[DFT-LDA] polar orthorhombic ZrO2 (space group Pca2_1) with 6.25% of the cations replaced by La and 3.12% by Mo, zero external stress, single Zr29La2MoO64 SQS cell, concerted ferroelectric switching via tetragonal geometry (remark: the same calculation in r2SCAN+rVV10 missed its lab check; real films switch at far lower fields): intrinsic coercive field from the path's steepest slope (forward) = 13.8 MV/cm, intrinsic coercive field from the path's steepest slope (backward) = 12.5 MV/cm
[r²SCAN+rVV10//rev-vdW-DF2] Si2H6* on Si/Ti-terminated Ti5Si3(0001) (remark: the same calculation in rev-vdW-DF2 missed its lab check; run without spin, with rev-vdW-DF2's change with spin added; the program warned about an electronic state): adsorption energy (negative if bound) = -2.66 eV, formation energy (against SiH4(g) and H2(g)) = -2.54 eV
[r²SCAN-D4//ωB97X-D3(BJ)] gas-phase dissociative ionization e⁻ + Pt(NH2)(acac) → Pt(acac) + NH2⁺ + 2 e⁻, acac: acetylacetonato (remark: not checked against measurements): thermochemical threshold energy at 0 K = 14.84 eV
[DD-PBE0 on HSE06 geometries] wurtzite GaN in P63mc, Mn on Ga's site next to a vacancy of N, charge +2, spin 3/2, about Cs symmetry, nucleus: Ga with 4 N at 1.94 to 1.98 Å, 3.27 Å from the atom with the most spin (remark: may be spin-contaminated): quadrupole coupling eQVzz/h of ⁶⁹Ga = 7.53 MHz, net spin on the atom (in its Voronoi cell) = 0.006 electrons
[r²SCAN on HSE06 geometries] h-boron nitride, defect pair of substitutional C on the B site and antisite N on the B sublattice, at the measured lattice, charge 0, spin 1/2, about C1 symmetry, nucleus: C with 3 N at 1.28 to 1.42 Å, part of the defect, 2.89 Å from the atom with the most spin: net spin on the atom (in its Voronoi cell) = 0.038 electrons
[r2SCAN meta-GGA] monoclinic hafnium dioxide in P21/c, defect pair of a missing O atom and a H interstitial, O site in a shell of 4 Hf, mean radius 2.20 Å, charge states -1 and -2 with net moments of 0 μB and 1 μB respectively (remark: such values missed their lab check): relaxation energy (charge -1, from the geometry of charge -2) = 0.70 eV, Huang Rhys factor (charge -1, from the geometry of charge -2) = 18, effective phonon energy (charge -1, along the -1/-2 configuration coordinate) = 28 meV, effective phonon energy (charge -2, along the -1/-2 configuration coordinate) = 26 meV
[r²SCAN ΔSCF on r²SCAN+rVV10 geometries] bare In0.5Ga0.5As(110), surface Ga atom (bonded to 3 As, and to S of the adsorbate; 0.6 Å below the adsorbate-free surface's top heavy atom) beside intact adsorbed EtSH, coverage 0.69 per nm² (remark: its lab check passed, but had no case like this; the alloy is an ordered stand-in): core-level Ga 2p3/2 binding-energy shift (relative to the substrate's own line) = 0.06 eV, initial-state part of the Ga 2p3/2 shift (relative to the substrate's own line) = -0.16 eV, final-state (screening) part of the Ga 2p3/2 shift (relative to the substrate's own line) = 0.22 eV
[LAK on r²SCAN geometries] amorphous multicomponent oxide with In, Ga and Zn cations in a mole ratio of 2:1:3, O atom (bonded to 2 In and 2 Zn at 1.94 to 2.24 Å), undefected host, quenched structure no. 4 (remark: such values missed their lab check; a learned potential made the glass): quadrupole coupling C_Q of ¹⁷O = 2.19 MHz
[harmonic transition-state theory on optB88-vdW//rev-vdW-DF2] the reaction SiCl4* → SiCl3* + Cl* on Si-terminated MnP-type RhSi(011) (axes b < a < c) precovered with 10.1 F per nm², 1.58 nm² cell (remark: the same calculation in rev-vdW-DF2 missed its lab check on clean surfaces' barriers; the surface itself rearranges; the layer rearranges into a lower form than its reference; the layer has a lower arrangement that the search missed; the saddle has no imaginary mode on a rigid slab; counts from the reactant's rearranged layer; the top may be too high, as its layer is in a higher form than the reactant's; may include a further rebuilding of the surface; the saddle is mainly another motion than the bond's breaking; may be too fast, as any rise to the separated fragments isn't counted): log10 of the forward rate constant in s⁻¹ (200 °C) = -9.8, log10 of the forward rate constant in s⁻¹ (300 °C) = -6.0, log10 of the forward rate constant in s⁻¹ (400 °C) = -3.3
[r²SCAN+rVV10] amorphous InGaZnO4 surface carrying 6.9 × 10¹⁴ OH/cm², band of the wag of SiH2 bonded to N and O (mixed with the scissor of SiH2 bonded to N and O; one mode per cell) at the reacting site before the step O-SiH2(NEt2)* + H2O → O-SiH2(OH)* + HNEt2 (earlier: SiH2(NEt2)2 binds at O-H and loses NEt2 as HNEt2), 1.2 nm² supercell (remark: such values missed their lab check in r2SCAN+rVV10; one small patch, and a learned potential made the glass): harmonic wavenumber = 960 cm-1, harmonic wavenumber with D in place of H = 708 cm-1
[optB88-vdW//rev-vdW-DF2] reaction Rh(MeCp)(chd)* → Rh(MeCp)* + chd* on Rh(211) precovered with 1.7 (MeCp) per nm², 1.78 nm² cell, chd: 1,3-cyclohexadiene (remark: the same calculation in rev-vdW-DF2 missed its lab check on clean surfaces' barriers; the layer has a lower arrangement that the search missed; DFT didn't follow the whole path; the clean surface's value is doubtful; it binds differently on the clean surface): energy of the transition state less that on the clean surface, both relative to the gas = 1.79 eV
[harmonic transition-state theory on r²SCAN+rVV10//rev-vdW-DF2] the reaction AlClI* → AlI* + Cl* on Al-terminated D023-ZrAl3(110) (remark: the same calculation in rev-vdW-DF2 missed its lab check on barriers): log10 of the forward rate constant in s⁻¹ (200 °C) = 8.7, log10 of the forward rate constant in s⁻¹ (300 °C) = 9.4, log10 of the forward rate constant in s⁻¹ (400 °C) = 9.9, log10 of the backward rate constant in s⁻¹ (300 °C, per site at unit coverages) = 10.2
[DFT (PBEsol)] OH-terminated α-Al2O3(0001) with 15.3 bridging OH nm⁻², band of the Mo-O stretch of OH bonded to Mo (one mode per cell) at the reacting site after the step O-MoCl4* + H2O → O-MoCl3(OH)* + HCl (earlier: MoCl5 binds at O-H and loses Cl as HCl), 1.4 nm² supercell (remark: the product may have lower forms): mean length of the stretching bonds = 1.923 Å
[ωB97X-D3(BJ)] gaseous Pt(CH3S)(CH3)3: dipole moment = 2.53 D
[rev-vdW-DF2//r²SCAN+rVV10] a-HfOF2, reaction Hf(C2H5)3* + F* + Zn(C2H5)2(g) → Hf(C2H5)4* + ZnF(C2H5)(g) at a top Hf atom (originally bonded to 6 F), surface unit cell of 1.39 nm² (remark: not checked against measurements; one site of one small amorphous model): reaction energy of the ligand's uptake = 1.79 eV
[r2SCAN meta-GGA] beta-gallia, substitutional vanadium on the Ga site, Ga site in a shell of 6 O, mean radius 2.00 Å, charge states +1 and 0 with net moments of 1 μB and 2 μB respectively (remark: the host also self-traps holes; such energies were too low in their lab check): vertical emission energy if radiative (hole capture at charge 0) = 1.00 eV, vertical photoionization energy (hole release from charge +1) = 2.78 eV
[HSE06 hybrid DFT] w-aluminum nitride, defect pair of substitutional Ge on the Al site and substitutional Sc on the Al site, charge 0, spin 1/2, about C1 symmetry, nucleus: N with 3 Al at 1.88 to 1.91 Å and 1 Ge at 1.93 Å, 1.93 Å from the atom with the most spin (remark: this charge is never the stable one): net p spin on the atom (in its PAW sphere) = 0.044 electrons
[r2SCAN meta-GGA] diffusion of the pair of substitutional Mg and a vacancy on Si sites along the (112)[1-10] symmetric tilt grain boundary in C11b WSi2 (remark: not checked against measurements): segregation energy from the same defect in bulk WSi2 (negative if bound) = -2.07 eV
[PBE0-D3(BJ)/SMD//B3LYP-D4] aqueous oxidation of the Si-Si bond of Si(OH)3-SiH2CH3 (a cluster model of carbon-doped silicon) by H2O2, 3 extra explicit H2O, [etchant] = 1 M, multistep oxidation, not the lowest path found (remark: this method missed its lab check): Gibbs energy barrier at 25 °C (largest rise from the reactants or any minimum reached first) = 91.8 kJ/mol
[HSE06 on r²SCAN+rVV10 geometries] wurtzite AlN with Mg on 16.7% of the cation sites and Zr on 16.7% of the cation sites, (0001) film at +3% biaxial strain, one quasi-random Al32Mg8Zr8N48 cell, uniform polarization reversal through the layered hexagonal structure (remark: not checked against measurements): switching barrier = 88.6 meV per formula unit
[transition-state theory on RPBE//r²SCAN+rVV10] Cl/Ge(001)-(2×1), reaction P(SiH3)3(g) + Cl* → P(SiH3)2* + SiH3Cl(g) (exchange with a surface group; the two bonds swap partners) at a surface Ge atom, surface cell area 2.56 nm² (remark: not checked against measurements): log10 of the rate of crossing the barrier in s⁻¹ (from the gas at 1 Torr, per free site, 300 °C) = -23.5, log10 of the rate of crossing the barrier in s⁻¹ (from the gas at 1 Torr, per free site, 400 °C) = -20.2, log10 of the rate of crossing the barrier in s⁻¹ (from the gas at 1 Torr, per free site, 500 °C) = -17.7
[PBEsol on HSE06 geometries] hexagonal lanthanum(III) oxide in P-3m1, defect pair of substitutional N on the O site and substitutional Si on the La site, charge -1, spin 1/2, on the O site with 4 La at a mean 2.39 Å, about C1 symmetry, nucleus: La with 7 O at 2.40 to 2.91 Å, 3.81 Å from the atom with the most spin (remark: this charge is never the stable one; the cell is far too small for this state; the isotropic part lacks core polarization): isotropic ¹³⁹La hyperfine coupling a = 35.6 MHz, axial ¹³⁹La hyperfine coupling b (A∥ = a + 2b) = 10.2 MHz
[r²SCAN+rVV10] Ta/N co-substituted polar orthorhombic Hf0.5Zr0.5O2, Ta at 12.5% of the cation sublattice and N at 6.25% of the anion sublattice, no applied stress, Hf14Zr14Ta4O60N4 quasirandom supercell (one configuration), homogeneous reversal via polar-spacer layer interchange (remark: another path to the same state is lower): volume per cation site (at the transition state) = 35.33 Å³, calculated band gap (at the transition state) = 3.62 eV
[r²SCAN+rVV10] bare Mo(110) surface, C atom (in C5H5Co; bonded to H, 2 C and Co; one of 5 alike) of the adsorbed product of the step CoCp2 → Co(C5H5)* + C5H5*, adsorbed at a surface density of 0.89 × 10¹⁴ per cm² (remark: the product may have lower forms): bond length C-H = 1.08 Å, shortest bond length C-C = 1.42 Å, longest bond length C-C = 1.43 Å, bond length C-Co = 2.09 Å, height above the adsorbate-free surface's top heavy atom = 3.5 Å